{"formula": "La2Si2O7", "sg": "No. 1", "xc": "DFT-r2SCAN", "elastic tensor component C44 [GPa]": 56.7, "elastic tensor component C55 [GPa]": 44.0, "elastic tensor component C66 [GPa]": 49.9, "elastic tensor component C14 [GPa]": -2.8, "elastic tensor component C15 [GPa]": -0.5, "elastic tensor component C16 [GPa]": -7.3}